Calculations on indium nitride (InN) in P42/mnm with r²SCAN+rVV10 yield a net moment of 0.0 μB/atom.
Calculations on palladium aluminum bromide (PdAl2Br8) in C2/m with r²SCAN+rVV10 yield a net moment of 0.0 μB/atom.